ordered W$_{0.5}$Mo$_{0.5}$Ru$_3$ (P$\bar{6}$m2), neutral N$_{\mathrm{i}}$, 24 atoms per supercell, pure elements as reference by PBEsol => formation energy -0.18 eV